{"formula": "SnHgAg2S3Se", "sg": "Cm, #8", "case": "+2% uniaxial strain parallel to [010]", "xc": "r2SCAN+SOC", "E_strained − E_unstrained [meV atom⁻¹]": 1.318, "σ (uniaxial, tension positive) [GPa]": 0.827}
{"formula": "fcc Pt", "case": "+2% uniaxial strain parallel to [111]", "xc": "PET-MAD-S 1.6 (machine-learned potential)", "E_strained − E_unstrained [meV atom⁻¹]": 2.029, "σ (uniaxial, tension positive) [GPa]": 2.167}
{"formula": "In2AuPd", "sg": "P-3m1, #164", "xc": "PET-OMat-S (machine-learned potential)", "mean atomic volume [Å³/atom]": 22.2}
{"formula": "ZnTe", "sg": "R3m, #160", "xc": "DFT-PBEsol", "remark": "doubtful", "mean clamped-ion dielectric constant": 8.855, "polarization-averaged long-wavelength refractive index": 2.976, "experiment": "ZnTe (F-43m): electronic permittivity = 7.28 (300 K), refractive index = 2.79 (at 1000 nm, 298 K)"}